Sc2LiNaTe4 (0001) surface (No. 164) / r²SCAN+rVV10 (remark: may be polar) / E_surf 0.9 J m-2
Th2As3S (P21/m) / r²SCAN / density 8.51 g/cm³ / formation energy with respect to competing phases -38 meV/atom / cohesive energy per atom 5.44 eV atom⁻¹ / Fermi-level density of states 0.20 per eV per atom
Na2Li7As3 (P-3m1) / the study of doping limits (r²SCAN, against HSE06's band edges) / p-type pinning level E_pin − E_VBM -0.63 eV / n-type doping limit below the conduction band minimum 1.12 eV
Zr6ON5 (No. 12) / r²SCAN / ΔH_f -2.1 eV atom⁻¹
RbZn4SbTe3O16 (P2/m) / r²SCAN / net magnetization 0.0 μB/atom
InMg11Se8S4 (No. 1), non-spin-polarized / HSEsol / calculated bandgap energy 1.2 eV
Hf3Cu4S8 (No. 212) / r²SCAN+rVV10 / bulk modulus B_0 83 GPa
ordered Mg0.75Cd0.25Te (110) surface (No. 215), against: water / HSE06, as a correction to r²SCAN+rVV10 / ionization energy I from DFT-HSE06 6.24 eV / HSE06 electron affinity 3.48 eV
TiNiTeO6 (No. 149) / HSE06 / ΔH_f -1.8 eV atom⁻¹
WNiPt (Ama2), (001) surface, no spin / r²SCAN / E_surf 2.8 J m-2
NbYO4 (No. 13) / r²SCAN / total (electronic + ionic) dielectric constant 17
Ca3C3Se (P-6m2) / r²SCAN / net magnetization 0.0 μB/atom